DFT results

optB88-vdW//rev-vdW-DF2 predicts that COOH* on Rh(111) at an acac precoverage of 1.3 nm⁻² (1.57 nm² cell, acac: acetylacetonate) (remark: the same calculation in rev-vdW-DF2 missed its lab check on clean surfaces; the clean surface's cell may differ in width) has a weakening of adsorption relative to the clean surface (positive if weaker) of -0.25 eV. RPBE//rev-vdW-DF2 gives O-precovered Ru(0001) (11.8 O per nm²) with adsorbed OOH (cell cross-section 1.02 nm^2) (remark: the same calculation in rev-vdW-DF2 missed its lab check on clean surfaces; an adsorbed state may be short-lived; a bond is so stretched that an adsorbate may be little more than its pieces; includes a transfer of charge that depends on the cell, and is probably overstated) a weakening of adsorption relative to the clean surface (positive if weaker) of 0.92 eV. r2SCAN+rVV10//rev-vdW-DF2 gives CH₃CHOH on C₆H₆/Mo(110) at a precoverage of 1.7 C₆H₆/nm² (cell cross-section 1.75 nm^2) (remark: the same calculation in rev-vdW-DF2 missed its lab check on clean surfaces; the clean surface's cell may differ in width) a weakening of adsorption relative to the clean surface (positive if weaker) of 0.28 eV. RPBE//rev-vdW-DF2 predicts that CH3CH2OH adsorbed on Ir(111) precovered with 1.9 (EtCp) per nm² (1.61 nm² cell) (remark: the same calculation in rev-vdW-DF2 missed its lab check on clean surfaces; the clean surface's cell may differ in width; it binds differently on the clean surface) has a weakening of adsorption relative to the clean surface (positive if weaker) of -0.15 eV.